compound & symmetry & system & functional & remark & surface formation energy [J/m^2] \\
\hline
(001) FeCoNi$_{3}$ surface & Cmcm & 13.9 Å film & PBEsol & - & 2.77 \\
(110) MnP-type platinum monosilicide surface & - & 6.1 Å film & HISS & doubtful: it includes the strain energy of another functional's geometry & 1.70 \\
BaZnOS (barium zinc oxysulfide) & Pca2$_{1}$ & (110)-oriented surface, 10.2 Å film & r2SCAN & - & 0.48 \\
LiSbO$_{3}$ (lithium metaantimonate) & R$\bar{3}$c & (11$\bar{2}$0)-oriented surface, 7.8 Å film & r2SCAN & - & 1.68 \\
WMo & Fd-3m & (111) surface, 10.9 Å film & r2SCAN & - & 3.64 \\
(100) CdHg$_{2}$S$_{3}$ surface & I$\bar{4}$m2 & 6.2 Å film & r2SCAN & - & 0.35 \\
(110) CaLaZn surface & I4mm & 7.6 Å film & SG4 & doubtful: it includes the strain energy of another functional's geometry & 0.78 \\
(010) MgHgZnS$_{3}$ surface & Imm2 & 6.0 Å film & r2SCAN & - & 0.51 \\
(10$\bar{1}$0) Pd$_{6}$SnSb$_{2}$ surface & P$\bar{6}$2m & 6.4 Å film & PET-OMat-S (machine-learned potential) & - & 0.92 \\
(101) IrPtSn$_{4}$ surface & P4/mmm & 7.4 Å film & HSE06 & doubtful: it includes the strain energy of another functional's geometry & 0.73 \\
(100) TiNbMoCo surface & Imm2 & 11.1 Å film & LDA & doubtful: it includes the strain energy of another functional's geometry & 2.84 \\
Sr2CaAg3 & P-3m1 & (10-10) surface, 4.6 Å film & PET-OMAD-S (machine-learned potential) & - & 0.55 \\
(110) Ru$_{2}$RhNi$_{2}$Al$_{5}$ surface & P4mm & 6.3 Å film & PET-OMat-S (machine-learned potential) & - & 1.83 \\
(110) CrIr$_{5}$ surface & P4/mmm & 7.6 Å film & r2SCAN+rVV10 & - & 3.44 \\
(001) PtAu$_{4}$Ag$_{4}$ surface & I4/mmm & 6.2 Å film & PET-OMAD-S (machine-learned potential) & - & 1.28 \\
(001) CmAs surface & Fm$\bar{3}$m & 5.8 Å film & r2SCAN & - & 0.73 \\